Formula; Space group; System; Theory; Result
cubic perovskite BaZrO₃; -; -; MACE-MPA-0 (machine-learned potential); bulk modulus B 150 GPa
intermetallic Ti₅ZnAl₂; C2/m; tin on the aluminum site, 1 in 8; r2SCAN meta-GGA; average DOS within approximately ±0.4 eV of the Fermi level 0.954 states/eV per atom